DFT results

We ran ωB97X-D3(BJ) on an intermediate in the gas-phase ligand metathesis MoO2F2 + AlH3 → MoH(O)2F + AlH2F (singlet, whose only reacting bonds are the old Mo-F and the new Mo-H, off the path) and found that its Mo-F distance (bond that the reaction breaks) is 1.84 Å, its Mo-F Mayer bond order (bond that the reaction breaks) is 0.86, its Al-H distance (bond that the reaction breaks) is 3.30 Å, its Al-H Mayer bond order (bond that the reaction breaks) is 0.00, its Mo-H distance (bond that the reaction forms) is 1.67 Å and its Mo-H Mayer bond order (bond that the reaction forms) is 0.95.

When the gas-phase MoO2F2···Al(CH3)2Cl adduct formed prior to ligand exchange to MoO2ClF and Al(CH3)2F (singlet state) is calculated with ωB97X-D3(BJ), the Mo-F distance (bond that the reaction breaks) is 1.85 Å, the Mo-F Mayer bond order (bond that the reaction breaks) is 0.86, the Al-Cl distance (bond that the reaction breaks) is 2.32 Å, the Al-Cl Mayer bond order (bond that the reaction breaks) is 0.53, the Mo-Cl distance (bond that the reaction forms) is 2.52 Å and the Mo-Cl Mayer bond order (bond that the reaction forms) is 0.66.